According to RPBE//rev-vdW-DF2, the surface reaction SiH3CH3* → SiH2CH3* + H* on the silicon-terminated (111) face of C54-phase TiSi2 at an initial C6H6 coverage of 1.7 per nm² (supercell area of 1.82 nm²) (remark: an adsorbed state may be short-lived; the reactant is unbound in this method, so this means little) has a forward barrier E_a,fwd, referenced to the adsorbed reactant of 0.14 eV. According to r2SCAN, an O atom (bonded to 1 In, 1 Ga and 2 Zn; 3.00 Å from the defect) at an O vacancy holding one H (charge -1; as H on metal; the missing O was bonded to 3 In and 1 Zn; nearest metals In at 1.6 Å, In at 2.0 Å, Zn at 2.1 Å, In at 2.7 Å and In at 3.4 Å) in a-InGaZnO (In:Ga:Zn = 5:1:3) (remark: such values missed their lab check; a learned potential made the glass; it may ionize in a larger cell; metals trap two of the electrons, and in HSE06 such forms are almost never as stable as charge +1) has a ¹⁷O quadrupole coupling C_Q (eQV_zz/h) of -2.44 MHz and an EFG asymmetry parameter η of 0.65. According to HSE06, an interstitial H atom near the interface of a HfO2 layer on Ge(001) (3.8 Å into the amorphous HfO2 from interface 1, the upper (001) face of Ge against HfO2, bonded to 1 O at charge +1, bonded to 3 Hf at charge -1) (remark: one site in one model; one charge is only metastable; includes a wider rearrangement of the stack; its rebonding leaves an atom further out short of a bond; its depth differs with its charge; this method missed its lab check) has a +1/0 CTL with respect to the VBM of Ge of 2.23 eV, an energy from the +1/0 defect level up to the conduction band minimum of germanium of -1.57 eV, a defect level (+1/0) above E_V of a-HfO2 of 4.15 eV, a CTL (+1/0) depth below the a-HfO2 CBM of 1.41 eV, a +1/-1 CTL with respect to the VBM of Ge of 1.16 eV and an energy from the +1/-1 defect level up to the conduction band minimum of germanium of -0.50 eV. According to rev-vdW-DF2, O occupying interstitial sites beneath the TiN(100) surface (oxygen overlayer of 5.6 atoms/nm² (4 per cell), most loosely bound atom at its most stable interstitial site within a depth of 2.15 Å, others left adsorbed) (remark: a host atom moved far off its site) has an O z-coordinate relative to the top atoms of the clean slab (positive towards vacuum) of -0.01 Å, a shortest O–N distance of 1.53 Å, a shortest O–Ti distance of 2.15 Å, a r(O···O) to the closest other O in the layer of 3.06 Å and a QTAIM charge of O of -1.00 e. At the r2SCAN-D4/SMD//B3LYP-D4 with no outer waters level, the aqueous conversion of [Fe(C9H6NO)(H2O)4]²⁺ (octahedral, sextet, ligand bound by 1 phenolic O and 1 ring N) to [Fe(C9H6NO)(H2O)3]²⁺ (trigonal bipyramidal, sextet, ligand bound by 1 phenolic O and 1 ring N) (balanced by liquid water; ligand, in any protonation state: 8-hydroxyquinolinate) (remark: not checked against measurements; a ligand is largely a radical, so the oxidation state is only formal) shows a standard ΔG at 25 °C of 38.0 kJ mol⁻¹. According to r2SCAN-D4//ωB97X-D3(BJ), the gas-phase dissociative ionization e⁻ + SiH3(NMe2) → SiH3 + NMe2⁺ (rearranged) + 2 e⁻ (remark: not checked against measurements) has an E_th (thermochemical, 0 K) of 9.43 eV. At the rev-vdW-DF2 level, Me2Al(OiPr) on bare Al(111) (intact molecule, surface coverage 0.91 nm^-2) shows a shortest bond from adsorbate O to surface Al of 1.88 Å. At the DD-r2SCAN level, the point defect Cd_Ti in tetragonal SrTiO3 (total magnetic moment 0 μB for q = 0 and 1 μB for q = -1) (remark: one charge is never the lowest (negative U); depends on the cell's size; may include a distortion of the host itself) shows a (-1/0) CTL above the VBM of 1.28 eV and a (-1/0) CTL below the CBM of 2.48 eV.